First-principles data

BeZnSeTe (No. 25), +1% [001] uniaxial strain by PET-OMat-S+D3(BJ) (machine-learned potential) => energy relative to the unstrained cell 0.413 meV/atom, uniaxial stress, positive in tension 0.610 GPa
In5P2As2Sb (No. 8), uniaxial strain ∥ [100]: +1.6%, transverse dimensions constant by optPBE-vdW => energy relative to the unstrained cell 2.083 meV/atom, uniaxial stress, positive in tension 1.385 GPa
Mg2SeTe (No. 156), -1.5% (0001) biaxial strain, out-of-plane dimension fixed by DFT-LDA => energy relative to the unstrained cell 4.285 meV/atom, mean in-plane stress, positive in tension -1.589 GPa
RbKAlF5 (No. 47), shear strain of +1.5% between the [010] and [100] directions by vdW-DF3-opt2 => energy relative to the unstrained cell 0.182 meV/atom, shear stress 0.229 GPa